Computed values

compound, space group, case, theory, remark, result
RbKNa2Se2, P4mm, -, r²SCAN, doubtful, hole mass (harmonic mean over directions) 1.337 m_e
HfTeSe4, C2/m, "sheet, 2 layers", HSE06+D3, -, hole mass (harmonic mean over directions) 0.230 m_e
Li₆Ba₄TaNbN₈, No. 5, -, LAK, -, hole mass (harmonic mean over directions) 1.853 m_e
ZrSi₂O₆, No. 15, -, r²SCAN, doubtful, hole mass (harmonic mean over directions) 2.708 m_e
MoSeTe, No. 44, -, LDA, -, hole mass (harmonic mean over directions) 1.329 m_e
Cs₂SrZn₂S₄, No. 12, -, EV93, doubtful, hole mass (harmonic mean over directions) 1.129 m_e
Y4Ag4Se3STe4, Cm, -, GGA-PBEsol, -, hole mass (harmonic mean over directions) 0.703 m_e; energy of mixing from YAgSeTe and YAgSTe in the R-3m structure 3.530 meV/atom
Rb2PdH4, I4/mmm, -, SOGGA, doubtful, hole mass (harmonic mean over directions) 7.382 m_e
Rb₂BaCd₂Se₂S₂, No. 8, -, GGA-PBEsol, doubtful, hole mass (harmonic mean over directions) 0.973 m_e
Zn₆Se₅Te, No. 157, -, GGA-PBEsol, -, hole mass (harmonic mean over directions) 0.251 m_e; shear modulus (Hill average) 27.11 GPa; Young's modulus (Hill average) 71.16 GPa; elastic constant C11 101.6 GPa; elastic constant C12 48.35 GPa
Sc2HfO5, Cmcm, -, GGA-PBEsol, -, hole mass (harmonic mean over directions) 1.530 m_e
CdSnSCl2, Cmcm, "sheet, 2 layers", r²SCAN, -, hole mass (harmonic mean over directions) 2.585 m_e
Ga₂TeS, No. 186, -, rVV10, -, hole mass (harmonic mean over directions) 0.371 m_e; shear modulus (Hill average) 15.34 GPa; Young's modulus (Hill average) 39.31 GPa; elastic constant C11 76.26 GPa; elastic constant C12 21.54 GPa
K₃RbLi₄Te₄, No. 107, -, HSE, doubtful, hole mass (harmonic mean over directions) 0.663 m_e
B₆P₅N, No. 189, -, GFN1-xTB (tight binding), -, hole mass (harmonic mean over directions) 0.295 m_e; highest zone-centre vibration of the computed cell 1087 cm⁻¹
MgZnSe₂, No. 33, -, optB88-vdW, -, hole mass (harmonic mean over directions) 0.408 m_e
InGa₄PAs₄, No. 44, -, PBEsol+D3, -, hole mass (harmonic mean over directions) 0.082 m_e
Sr6HfO8, Fm-3m, -, r²SCAN, doubtful, hole mass (harmonic mean over directions) 1.352 m_e
Ga6P5Sb, Cm, -, GLLB-SC, -, hole mass (harmonic mean over directions) 0.214 m_e
IrSbTe, No. 29, -, GGA-PBEsol, doubtful, hole mass (harmonic mean over directions) 0.280 m_e
MgZn₂O₃, No. 69, -, GGA-PBEsol, doubtful: it relaxed to a cell whose proportions differ from the given one's by over 8%, hole mass (harmonic mean over directions) 0.900 m_e
MgLaCuAs₂, No. 156, -, GGA-PBEsol, -, hole mass (harmonic mean over directions) 0.299 m_e
MnC₂O₆, No. 148, "two-dimensional (2D) nanosheet, 2-layer-thick film", r²SCAN, -, hole mass (harmonic mean over directions) 1.378 m_e; largest spin moment on one atom 2.696 μB
Ra2TeH2, I4/mmm, -, GGA-PBEsol, -, hole mass (harmonic mean over directions) 1.401 m_e; shear modulus (Hill average) 16.69 GPa; Young's modulus (Hill average) 42.53 GPa; elastic constant C11 65.02 GPa; elastic constant C12 15.69 GPa